First-principles data

r2SCAN's bands fitted to HSE06's (with spin-orbit coupling) predicts that AuAlSnTe$_4$ (I$\bar{4}$) (temperature: 600, bands: hse06, carriers: holes, doping: 19) has a bandgap of the input band structure (HSE06 with SOC) of 0.57 eV.
Boltzmann equation in the hybrid HSE06, with S's mass set to 79 gives PdPtS2 (Pmmm) (temperature: 300, mass of: S, mass: 79.0) an average lattice thermal conductivity at 300 K from the Boltzmann transport equation (HSE06, mass of one element changed) of 45.33 W m⁻¹ K⁻¹, a phonon thermal conductivity κ$_{ph}$ in the best heat-conducting direction at 300 K from HSE06 Boltzmann transport, with the mass of one atomic species altered of 59.17 W m⁻¹ K⁻¹, a lattice thermal conductivity along the least conductive direction at 300 K (BTE, HSE06, atomic mass of one element changed) of 35.41 W m⁻¹ K⁻¹, a ratio of maximum to minimum directional lattice thermal conductivity at 300 K from the Boltzmann transport equation with HSE06 and a modified atomic mass for one element of 1.67, a directionally averaged lattice thermal conductivity of the isotopically pure crystal at 300 K from the Boltzmann transport equation using HSE06, with an altered atomic mass for one element of 47.20 W m⁻¹ K⁻¹ and a phonon ⟨Γ/ω⟩ at 300 K (HSE06, BTE, modified mass for one element) of 0.30 %.
r2SCAN+U predicts that Bi$_2$MnO$_4$ (Imm2) has an E$_f$ of -1.38 eV per atom.
r2SCAN gives Ca$_2$Cu$_9$Au (Cmmm) an E$_f$ of -0.17 eV per atom.
r2SCAN+rVV10 predicts that Zn$_5$O$_8$H$_8$Br$_6$ (P$\bar{1}$) has an atomic volume of 14.3 Å³ per atom.
r2SCAN+U gives monoclinic tungsten(IV) oxide a mass per unit volume of 10.56 g/cc. As measured, it has a density of 10.82 g/cm³ (MoO2 type, monoclinic, X-ray).
r2SCAN gives the (201) surface of MnScGaS4 (Pnma) an E$_{surf}$ of 0.65 J m-2.
r2SCAN+rVV10 gives Cs$_2$Tl$_2$PtSn$_2$Te$_9$ (Fmmm) a shear modulus G of 13 GPa and a Young's modulus of elasticity of 34 GPa.
r2SCAN predicts that MgMoO4 (P-1) has a static k value of 4.7. Experiment gives MgMoO4 (C2/m) a static permittivity of 7.07 (ceramic, at microwave frequency).
r2SCAN gives TiNiGe half-Heusler (temperature: 300) a lattice thermal conductivity along the most conductive direction at 300 K (BTE, r2SCAN) of 26.16 W m⁻¹ K⁻¹, a direction-averaged phonon thermal conductivity of the isotopically pure crystal at 300 K from the Boltzmann transport equation with r2SCAN of 30.23 W m⁻¹ K⁻¹, a τ$_{4ph}$⁻¹/τ$_{tot}$⁻¹ for heat-carrying modes (r2SCAN-BTE, T = 300 K) of 3.9 %, a Λ at κ$_{cum}$/κ$_L$ = 0.5 (r2SCAN phonon BTE, 300 K) of 50.2 nm, a phononic thermal conductivity κ$_{ph}$ parallel to the crystallographic a axis at 300 K from the BTE at the r2SCAN level of 26.16 W m⁻¹ K⁻¹ and a lattice thermal cond. κ$_{latt}$ ∥ b (T = 300 K, r2SCAN, Boltzmann eq.) of 26.16 W m⁻¹ K⁻¹.
r2SCAN+U gives PbFe$_2$O$_4$ (P2$_1$) a net magnetic moment μ of 0.00 Bohr magnetons per atom.
r2SCAN+rVV10 predicts that AgMg$_2$InTe$_4$ (I$\bar{4}$2m) has an atomic volume of 33.6 Å³ per atom.